* single Al adatom on the mixed Al/Li-terminated (111) surface of L1_2-Al3Li, surface atoms displaced to the lowest-energy structure found in the as-cut cell: RPBE (remark: not checked against measurements; its lowest form is Al on Li's site plus Li adatom; this form of the face wouldn't be stable in equilibrium) 300 °C effective formation energy referred to the bulk crystal at stoichiometry 0.43 eV
* substrate-free ZrO2 film 8 cation layers thick, cut parallel to the (100) plane of the tetragonal P42/nmc crystal, reference cell for hkl: 3.6 × 3.6 × 5.2 Å, adsorbate loading per face: 1 H2O per 37 Å²: r²SCAN+rVV10 (remark: not checked against measurements; it may have no barrier to the lower form; only metastable) tensile (+) or compressive (−) surface stress along the cell's 5.20 Å axis -1.67 N/m, surface stress ⊥ 5.20 Å cell edge (+ tensile, − compressive) 2.03 N/m, absolute shear surface stress along the 5.20 Å lattice vector 0.00 N/m
* reaction AlH(OH)(g) + e⁻ → Al(OH)(g) + H⁻(g): CCSD(T)//ωB97X-D3(BJ) (remark: not checked against measurements) 0 K thermochemical threshold energy 0.73 eV
* *CH3Br → *CH3 + *Br on TaSi2(10-12) (Si-terminated): harmonic transition-state theory on r²SCAN+rVV10//rev-vdW-DF2 (remark: the same calculation in rev-vdW-DF2 missed its lab check on barriers) log10 of the rate constant of the forward reaction in s⁻¹ at 200 °C 3.3, log10 of the rate constant of the forward reaction in s⁻¹ at 300 °C 5.0, log10 of the rate constant of the forward reaction in s⁻¹ at 400 °C 6.2, log₁₀(k_−1/s⁻¹), reverse step, per site with θ = 1 for each reacting adsorbate, T = 300 °C -12.0, common logarithm of the reaction probability per molecule striking the surface from the gas at 300 °C -6.4
* Mo(110) slab, initially bare, with S surface coverage of 14.3 atoms per square nanometre, cell area 0.84 nm²: r²SCAN+rVV10 (remark: a rebuilt layer, which a real surface needn't reach) mean Bader charge before modification of surface Mo bonded to 1 S of the added atoms 0.07 e, Q_Bader (mean, after modification) of surface Mo bonded to 1 added S 0.13 e, pre-modification average Mo–Mo back-bond distance (bonds that remain unbroken) at surface Mo sites that bind 1 added S 2.710 Å, average backbond length to Mo after the modification for surface Mo bound to 1 of the added S (intact backbonds only) 2.754 Å
* Ag + Sn system (two neutral atoms in free space), lowest electronic state found, interaction energy divided by the bare nuclear Coulomb repulsion: scalar-relativistic r²SCAN (remark: not checked against measurements) ratio of the interatomic potential to the unscreened nuclear Coulomb repulsion at 0.35 Å 0.0924, ratio of the interatomic potential to the unscreened nuclear Coulomb repulsion at 0.4 Å 0.0730, ratio of the interatomic potential to the unscreened nuclear Coulomb repulsion at 0.45 Å 0.0594, ratio of the interatomic potential to the unscreened nuclear Coulomb repulsion at 0.5 Å 0.0492, ratio of the interatomic potential to the unscreened nuclear Coulomb repulsion at 0.6 Å 0.0337, ratio of the interatomic potential to the unscreened nuclear Coulomb repulsion at 0.7 Å 0.0225
* hydroxylated m-HfO2(-111) (2.3 nm⁻² terminal OH, 2.3 nm⁻² bridging OH) with 1.5 nm⁻² adsorbed HCl, cell area 1.31 nm²: r²SCAN+rVV10 E_vac(modified) − E_vac(unmodified), each relative to the potential deep in the slab 0.34 eV
* hydrogen-terminated Si(001)-2×1 surface, reaction PH3(g) + H* → PH2* + H2(g) (exchange with a surface group; the two bonds swap partners) at a surface Si atom, surface supercell of 2.36 nm²: r²SCAN+rVV10 r(P-Si), bond formed, in the product geometry 2.27 Å
* gas-phase reaction HfCpCl3 + Si(NH2)(OSiH3)3 → Hf(NH2)CpCl2 + SiCl(OSiH3)3, second reactant: a molecular model of an amino group on oxide; surface modeled: silicon oxynitride: PBE0-D3(BJ)//ωB97X-D3(BJ) (remark: not checked against measurements; the saddle lies below the separated products; another of the model's groups binds in the highest saddle, which may lie too low) activation enthalpy at 298 K relative to the separated reactants on the singlet surface 21.5 kJ/mol
* gas-phase electron-impact dissociative ionization e + WO2S → WO2⁺ + S + 2e: PBE0-D3(BJ)//ωB97X-D3(BJ) (remark: not checked against measurements) 0 K thermochemical threshold energy 13.21 eV
* bixbyite In2O3 in Ia-3, Cu-for-In substitution, indium site of point symmetry S6, charge-neutral, total spin moment 2 μB per defect, defect density 1e20 cm⁻³: r²SCAN + T-matrix and Boltzmann transport (remark: this method missed its lab check; leaves out scattering by the defect's spin or reorientation) average phonon-defect scattering rate at 0.5 THz due to force-constant changes only 0.0079 ns⁻¹, average phonon-defect scattering rate at 1 THz due to force-constant changes only 0.11 ns⁻¹, average phonon-defect scattering rate at 1.5 THz due to force-constant changes only 0.49 ns⁻¹, average phonon-defect scattering rate at 2 THz due to force-constant changes only 1.6 ns⁻¹, average phonon-defect scattering rate at 3 THz due to force-constant changes only 17 ns⁻¹, average phonon-defect scattering rate at 4 THz due to force-constant changes only 23 ns⁻¹
* F-doped amorphous In-Ga-O (one F_O, In:Ga = 1:2), at an O position whose bonds measured 1.84 and 1.88 Å to Ga and 2.17 Å to In before the defect was introduced: HISS (remark: a learned potential made the glass; not checked against measurements; one site in one model) O vacancy filling energy relative to ½F2 (q = 0 empty, q = +1 filled, EF at the CBM, negative if exothermic) -4.63 eV, O vacancy filling energy relative to ½F2 (q = +2 empty, q = +1 filled, EF at the CBM, negative if exothermic) -3.73 eV
* tungsten silicide WSi2 in I4/mmm, vacancy-assisted Sn migration, substitutional on the Si site, paired with V_Si: optB86b-vdW on r²SCAN geometries (remark: not checked against measurements; activation energies built on it missed their lab check) barrier to migration parallel to the (001) plane 0.82 eV, upper-bound activation energy for migration in three dimensions 1.53 eV, E_saddle,max (solute hops) − E_min (solute–vacancy pair) 0.54 eV
* Σ83 (735)[11-2] symmetric tilt grain boundary in fluorite NiSi2: RPBE (remark: not checked against measurements) grain boundary energy per unit area 0.827 J m-2
* a-InGaZnO4 at a low density of 4.75 g/cm³, O atom (bonded to 1 In, 1 Ga and 2 Zn; 3.05 Å from the defect) at an O vacancy (charge 0; the missing O was bonded to 1 In and 2 Ga; nearest metals In at 1.6 Å, Ga at 1.6 Å, Ga at 2.5 Å, Ga at 3.3 Å and Ga at 3.6 Å): LAK on r²SCAN geometries (remark: such values missed their lab check; a learned potential made the glass; includes a lasting rearrangement of the glass) nuclear quadrupole coupling constant C_Q of ¹⁷O 2.42 MHz
* OH-terminated amorphous Al2O3 (7.2 OH nm⁻²), Mo(CO)6 adsorbed on a full inhibitor layer of 1,2,4-triazole (bound by triazole + OH* → C2H2N3* + H2O; 2.7 per nm²), less one molecule per cell,, supercell area of 1.11 nm²: ωB97M-V//r²SCAN+rVV10 (remark: not checked against measurements; one patch of a glass that a learned potential made; the slab has a lower form) molecular E_ads, negative for exothermic adsorption -0.68 eV